| Compound | Space group | System | Method | 50% thermal conductivity accumulation frequency at 100 nm grain size [cm-1] | 90% thermal conductivity accumulation frequency at 100 nm grain size [cm-1] |
|---|---|---|---|---|---|
| K₃YB₂O₆ | #58 | at a temperature of 300 K | r2SCAN | 90 | 262 |